First-principles data

* intermetallic YPd4Sn6 [I-42m]: DFT-r2SCAN orbital-resolved DOS at EF for Y 4d (eV⁻¹ per Y atom) 0.67, orbital-resolved DOS at EF for Pd 4d (eV⁻¹ per Pd atom) 0.26, orbital-resolved DOS at EF for Sn 5s (eV⁻¹ per Sn atom) 0.15, orbital-resolved DOS at EF for Sn 5p (eV⁻¹ per Sn atom) 0.40